Crystal, Theory, Remark, Result
the reaction CH4* → CH3* + H* on Ir(211), rev-vdW-DF2, -, C-H distance in the transition state (breaking bond) 1.43 Å; magnitude of the transition state's imaginary frequency (rigid slab) 819 cm-1; net Bader charge on the adsorbate in the transition state 0.02 e; zero-point correction to the forward barrier -0.10 eV
the reaction cyclo[CCHCH(O)CHCH]* + O* → cyclo[CCCH(O)CHCH]* + OH* on Mo(321), rev-vdW-DF2, -, C-H distance in the transition state (breaking bond) 1.48 Å; H-O distance in the transition state (forming bond) 1.28 Å; magnitude of the transition state's imaginary frequency (rigid slab) 1546 cm-1; net Bader charge on the adsorbate in the transition state -2.90 e; zero-point correction to the forward barrier -0.14 eV
cyclo[C(CHCH)CHCHCHCH]_ads → cyclo[C(CHC)CHCHCHCH]_ads + H_ads at the nickel (111) surface, rev-vdW-DF2, -, C-H distance in the transition state (breaking bond) 1.77 Å; magnitude of the transition state's imaginary frequency (rigid slab) 712 cm-1; net Bader charge on the adsorbate in the transition state -0.75 e; zero-point correction to the forward barrier -0.12 eV
reaction Ru(Cp)* + O* → Ru(cyclo[CCHCHCHCH])* + OH* on Ru(0001), rev-vdW-DF2, -, C-H distance in the transition state (breaking bond) 1.51 Å; H-O distance in the transition state (forming bond) 1.18 Å; magnitude of the transition state's imaginary frequency (rigid slab) 1276 cm-1; net Bader charge on the adsorbate in the transition state -0.73 e; zero-point correction to the forward barrier -0.18 eV
surface step cyclo[CCH2CH2CHCHCHCH2CH]* → cyclo[CCH2CHCHCHCHCH2CH]* + H* on the Al-terminated θ-CuAl2(001) surface, rev-vdW-DF2, -, C-H distance in the transition state (breaking bond) 1.89 Å; magnitude of the transition state's imaginary frequency (rigid slab) 589 cm-1; net Bader charge on the adsorbate in the transition state -2.87 e; zero-point correction to the forward barrier -0.20 eV
CH3CH* → CH2CH* + H* on the Sc/Si-terminated ScSi(010) surface (lattice constants c < a < b), rev-vdW-DF2, -, C-H distance in the transition state (breaking bond) 1.75 Å; magnitude of the transition state's imaginary frequency (rigid slab) 737 cm-1; net Bader charge on the adsorbate in the transition state -1.19 e; zero-point correction to the forward barrier -0.12 eV
CH2NH(ads) → CHNH(ads) + H(ads) on Si-terminated Mo5Si3(110), rev-vdW-DF2, -, C-H distance in the transition state (breaking bond) 1.67 Å; magnitude of the transition state's imaginary frequency (rigid slab) 592 cm-1; net Bader charge on the adsorbate in the transition state -1.11 e; zero-point correction to the forward barrier -0.15 eV
CH3NC(CH3)(O)NCH3 + O → CH3NC(CH3)(O)NCH2 + OH reaction with all species adsorbed on Co(0001), rev-vdW-DF2, -, C-H distance in the transition state (breaking bond) 1.46 Å; H-O distance in the transition state (forming bond) 1.20 Å; magnitude of the transition state's imaginary frequency (rigid slab) 1351 cm-1; net Bader charge on the adsorbate in the transition state -1.99 e; zero-point correction to the forward barrier -0.17 eV
surface reaction CH3C(O)CHC(CH2)O_ads → CH2C(O)CHC(CH2)O_ads + H_ads on single-crystal Pt(111), rev-vdW-DF2, -, C-H distance in the transition state (breaking bond) 1.45 Å; magnitude of the transition state's imaginary frequency (rigid slab) 841 cm-1; net Bader charge on the adsorbate in the transition state -0.36 e; zero-point correction to the forward barrier -0.16 eV
the reaction HCO* → CO* + H* on Rh(111), rev-vdW-DF2, -, C-H distance in the transition state (breaking bond) 1.19 Å; magnitude of the transition state's imaginary frequency (rigid slab) 391 cm-1; net Bader charge on the adsorbate in the transition state -0.38 e; zero-point correction to the forward barrier -0.09 eV
elementary step CH3CHCH* + * → CH3CCH* + H* on tetragonal MoSi2(112) with Si termination, rev-vdW-DF2, the surface itself rearranges; the saddle is mainly another motion than the bond's breaking, C-H distance in the transition state (breaking bond) 1.15 Å; magnitude of the transition state's imaginary frequency (rigid slab) 137 cm-1; net Bader charge on the adsorbate in the transition state -1.53 e; zero-point correction to the forward barrier -0.04 eV
the reaction CH3NHCH* → CH3NHC* + H* on Si-terminated MnP-type RhSi(011) (axes b < a < c), rev-vdW-DF2, -, C-H distance in the transition state (breaking bond) 1.51 Å; magnitude of the transition state's imaginary frequency (rigid slab) 968 cm-1; net Bader charge on the adsorbate in the transition state -0.46 e; zero-point correction to the forward barrier -0.18 eV
elementary step cyclo[CCHCH2CHCHCHCHCH]* → cyclo[CCCH2CHCHCHCHCH]* + H* over Si-terminated IrSi(011) (lattice parameters b < a < c), rev-vdW-DF2, -, C-H distance in the transition state (breaking bond) 1.50 Å; magnitude of the transition state's imaginary frequency (rigid slab) 840 cm-1; net Bader charge on the adsorbate in the transition state -1.24 e; zero-point correction to the forward barrier -0.14 eV
the reaction CH3CHCH2* → CH3CHCH* + H* on Al/Rh-terminated RhAl(110), rev-vdW-DF2, -, C-H distance in the transition state (breaking bond) 1.70 Å; magnitude of the transition state's imaginary frequency (rigid slab) 717 cm-1; net Bader charge on the adsorbate in the transition state -0.42 e; zero-point correction to the forward barrier -0.17 eV
CHCHCHO + O → CCHCHO + OH reaction with all species adsorbed on Cu(111), rev-vdW-DF2, -, C-H distance in the transition state (breaking bond) 1.40 Å; H-O distance in the transition state (forming bond) 1.27 Å; magnitude of the transition state's imaginary frequency (rigid slab) 1576 cm-1; net Bader charge on the adsorbate in the transition state -1.44 e; zero-point correction to the forward barrier -0.15 eV
CH3C(CH2)NCCHN* → CH3C(CH)NCCHN* + H* on Al/Co-terminated CoAl(110), rev-vdW-DF2, -, C-H distance in the transition state (breaking bond) 1.67 Å; magnitude of the transition state's imaginary frequency (rigid slab) 698 cm-1; net Bader charge on the adsorbate in the transition state -2.81 e; zero-point correction to the forward barrier -0.12 eV
reaction Ti(CH3CH(CH3)O)2* → Ti(CH3CH(CH3)O)(CH3C(CH3)O)* + H* on Si-terminated C54-TiSi2(111), rev-vdW-DF2, "the barrier may be too low, as DFT didn't follow the whole path", C-H distance in the transition state (breaking bond) 1.92 Å; magnitude of the transition state's imaginary frequency (rigid slab) 343 cm-1; net Bader charge on the adsorbate in the transition state 0.43 e; zero-point correction to the forward barrier -0.22 eV
the reaction CH3NH2* → CH2NH2* + H* on Si-terminated TiSi(210) (axes b < c < a), rev-vdW-DF2, -, C-H distance in the transition state (breaking bond) 1.69 Å; magnitude of the transition state's imaginary frequency (rigid slab) 884 cm-1; net Bader charge on the adsorbate in the transition state -0.38 e; zero-point correction to the forward barrier -0.18 eV
CH3CC(ads) → CH2CC(ads) + H(ads) on Si-terminated TaSi2(10-12), rev-vdW-DF2, -, C-H distance in the transition state (breaking bond) 1.70 Å; magnitude of the transition state's imaginary frequency (rigid slab) 845 cm-1; net Bader charge on the adsorbate in the transition state -2.73 e; zero-point correction to the forward barrier -0.18 eV
the reaction CH3NH2* → CH2NH2* + H* on Al-terminated Al3Ta(110), rev-vdW-DF2, -, C-H distance in the transition state (breaking bond) 1.50 Å; magnitude of the transition state's imaginary frequency (rigid slab) 1363 cm-1; net Bader charge on the adsorbate in the transition state -0.75 e; zero-point correction to the forward barrier -0.18 eV
HCN* → CN* + H* on Ni/Si-terminated NiSi(111), rev-vdW-DF2, -, C-H distance in the transition state (breaking bond) 1.97 Å; magnitude of the transition state's imaginary frequency (rigid slab) 322 cm-1; net Bader charge on the adsorbate in the transition state -1.96 e; zero-point correction to the forward barrier -0.15 eV
the reaction HCN* → CN* + H* on Co/Si-terminated CoSi(100), rev-vdW-DF2, -, C-H distance in the transition state (breaking bond) 1.51 Å; magnitude of the transition state's imaginary frequency (rigid slab) 611 cm-1; net Bader charge on the adsorbate in the transition state -0.89 e; zero-point correction to the forward barrier -0.13 eV
CH2C* dissociation to CHC* + H* over ε-TaN(10-11) with N termination, rev-vdW-DF2, -, C-H distance in the transition state (breaking bond) 1.67 Å; magnitude of the transition state's imaginary frequency (rigid slab) 741 cm-1; net Bader charge on the adsorbate in the transition state -1.50 e; zero-point correction to the forward barrier -0.14 eV
the reaction CH3C(CH)CH2* → CH3C(CH)CH* + H* on Al/Ir-terminated IrAl(110), rev-vdW-DF2, -, C-H distance in the transition state (breaking bond) 1.53 Å; magnitude of the transition state's imaginary frequency (rigid slab) 852 cm-1; net Bader charge on the adsorbate in the transition state -0.66 e; zero-point correction to the forward barrier -0.14 eV
Ti(C2H5)Cl3(ads) → Ti(C2H4)Cl3(ads) + H(ads) on Al-terminated γ-TiAl(110), rev-vdW-DF2, further bonds break past the saddle, C-H distance in the transition state (breaking bond) 1.55 Å; magnitude of the transition state's imaginary frequency (rigid slab) 557 cm-1; net Bader charge on the adsorbate in the transition state -1.52 e; zero-point correction to the forward barrier -0.11 eV
reaction Ti(C2H5)CpCl2* → Ti(C2H4)CpCl2* + H* on Al-terminated Al3Ti(110), rev-vdW-DF2, "the barrier may be too low, as DFT didn't follow the whole path; the barrier may be far too high, as the path may not begin at the reactant's lowest pose", C-H distance in the transition state (breaking bond) 1.78 Å; magnitude of the transition state's imaginary frequency (rigid slab) 684 cm-1; net Bader charge on the adsorbate in the transition state -1.04 e; zero-point correction to the forward barrier -0.07 eV